Calculated properties

Compound	System	Method	⟨vF⟩ [×10⁵ m/s]
filled skutterudite BaPt₄Ge₁₂	crystal structure from r2SCAN	LAK	4.51